DFT (PBEsol) predicts that an I-on-Te substitution (I_Te) (site 5 of 5) in Be3Zn3SeTe5 in No. 156 (1 out of 15) has a substitution energy of 1.24 eV.
DFT (PBEsol) predicts that SrCaLa2In4 in No. 166 has a density of states within about 0.4 eV of the Fermi level of 0.701 states/eV per atom.
MS1 gives a MgBeSe2(110) slab in No. 122 (6.0-Å-thick slab) an electron affinity of 3.10 eV.
HISS gives a neutral Pd self-interstitial (Pd_i) in LaY2Pd9 in No. 123 (supercell size: 24 atoms) a density of states within about 0.4 eV of the Fermi level of 0.199 states/eV per atom.
rev-vdW-DF2 predicts that a Ca4Pd2N(100) slab in No. 139 (4.7-Å-thick slab) has a calculated band gap of 0.00 eV.
HSE06 hybrid DFT gives a Pt2Au(100) slab in No. 139 (5.6-Å-thick slab) a density of states within about 0.2 eV of the Fermi level of 0.937 states/eV per atom.
DFT-LDA predicts that a neutral H interstitial in Ti2VO6 in P42/mnm (36-atom cell) has a net spin moment of the cell of 5 μB and a largest spin moment on one atom of 1.106 μB.
MACE-MPA-0 (machine-learned potential) gives MgZnSn2P4O16 in No. 12 a shear modulus (Hill average) of 49.95 GPa, a Young's modulus (Hill average) of 120.2 GPa, a highest zone-centre vibration of the computed cell of 1148 cm⁻¹, an energy of mixing from MgSnP2O8 and ZnSnP2O8 in the C2/m structure of 1.308 meV/atom, a Poisson's ratio (Hill average) of 0.204 and a longitudinal speed of sound in a polycrystal of 5.779 km/s.